First-principles data

| Compound | System | Method | Bond length averaged over the stretching bonds [angstrom] |
|---|---|---|---|
| α-cristobalite SiO2(101) with 4.9 single silanols per nm² | band of the antisymmetric C-H stretch of CH3 bonded to Si (6 modes per cell) at the reacting site before the step O-SiMe3* + AlCl3 → O-AlCl2* + SiMe3Cl (earlier: SiMe3(NMe2) binds at O-H and loses NMe2 as HNMe2), 1.6 nm² cell | GGA-PBEsol | 1.104 |